{"compound": "AlAs/GaP0.75Sb0.25 interface grown on GaAs(001)", "method": "HSE06 with spin–orbit coupling", "remark": "the electron barrier from the first layer into the second and hole barrier from the first layer into the second missed their lab checks", "ΔEc (GaP0.75Sb0.25 relative to AlAs) [eV]": 0.219}
{"compound": "AgCuCdSnSe4", "space_group": "I-4", "method": "r2SCAN+rVV10", "Ag RMS displacement per axis at 0 K [Å]": 0.056, "Cu RMS displacement per axis at 0 K [Å]": 0.057, "Cd RMS displacement per axis at 0 K [Å]": 0.049, "Sn RMS displacement per axis at 0 K [Å]": 0.041, "Se RMS displacement per axis at 0 K [Å]": 0.046}
{"compound": "La5AgSi2", "space_group": "I4/mcm", "method": "r2SCAN meta-GGA", "silver electric field gradient (Vzz) [×10²¹ V/m²]": -6.46, "EFG asymmetry (Ag)": 0.00}
{"compound": "BiSb3Te6", "space_group": "R-3m", "system": "holes", "method": "r2SCAN with spin–orbit coupling", "remark": "The undoped crystal's own electrons and holes change the coefficient by 10 μV/K or more up to 10¹⁸ per cm³ at 300 K, up to 10¹⁹ at 600 K and up to 10²⁰ at 900 K, and the second set's often at heavier doping and lower temperature too. Those values hang on the gap, and on giving electrons and holes the same relaxation time. r2SCAN usually makes a gap too narrow. HSE06 gives these bands a gap of 0.14 eV", "600 K Seebeck coefficient when doped to 1e+21 carriers per cubic centimeter [μV/K]": 60}
{"compound": "Li2US4", "space_group": "Imma", "method": "r2SCAN shifted to the HSE06 gap", "α_dir(589 nm) [per μm]": 15}
{"compound": "La3OsO7", "space_group": "Cmcm", "system": "189Os Mössbauer spectrum", "method": "r2SCAN meta-GGA", "nuclear quadrupole coupling constant of osmium [mm/s]": 13.22, "osmium electric field gradient (Vzz) [×10²¹ V/m²]": 18.6, "EFG asymmetry (Os)": 0.12}
{"compound": "NaPSe4", "space_group": "Ama2", "method": "r2SCAN+rVV10 shifted to the HSE06 gap", "long-wavelength refractive index": 4.17, "real refractive index (589 nm)": 2.38}
{"compound": "CaSn2F6", "space_group": "P-1", "system": "interstitial hydrogen atom (H_{i})", "method": "r2SCAN+rVV10 with HSE06 band edges", "FWHM at 300 K of the luminescence from hole capture by a centre of charge -1 [eV]": 0.63}
{"compound": "Ca2BiZrO6", "space_group": "R3", "method": "r2SCAN meta-GGA", "average atomic basin volume of calcium from Bader analysis [Å³]": 12.1, "average atomic basin volume of bismuth from Bader analysis [Å³]": 15.8, "average atomic basin volume of zirconium from Bader analysis [Å³]": 10.4, "average atomic basin volume of oxygen from Bader analysis [Å³]": 15.1}
{"compound": "AgAuZn4", "space_group": "C2/m", "method": "r2SCAN meta-GGA", "gold electric field gradient (Vzz) [×10²¹ V/m²]": 8.98, "EFG asymmetry (Au)": 0.30, "magnitude of e²qQ/h at the Au site [MHz]": 119, "highest Au NQR frequency [MHz]": 60.3}
{"compound": "strontium hafnate", "space_group": "Pnma", "system": "niobium substitutional on hafnium (NbHf)", "method": "r2SCAN with HSE06 band edges", "remark": "further charges may be stable", "(0/+) donor level above the valence band [eV]": 4.49, "(0/+) donor level below the conduction band [eV]": 1.37, "(−/0) acceptor level above the valence band [eV]": 4.89, "(−/0) acceptor level below the conduction band [eV]": 0.97, "(2−/−) double acceptor level above the valence band [eV]": 5.38, "(2−/−) double acceptor level below the conduction band [eV]": 0.48}
{"compound": "scandium zirconate", "space_group": "P1", "system": "holes", "method": "HSE06 with spin–orbit coupling", "remark": "The holes are so heavy that they may hop rather than move in bands, which the calculation assumes", "(PF/τ)_max (300 K) [×10¹⁰ W/(m K² s)]": 9.7, "(PF/τ)_max (600 K) [×10¹⁰ W/(m K² s)]": 12, "(PF/τ)_max (900 K) [×10¹⁰ W/(m K² s)]": 13}